We ran rMS-RPBEl on Ir7 Zr1 (Fm-3m, cubic) (+2% strain along [110], no Poisson relaxation) and found that its computed band gap is 0.00 eV. When O8 V2 W1 (P1, triclinic) (Cm-ordered, unlike-pair fraction 20%) is calculated with HSE06, the computed band gap is 2.25 eV.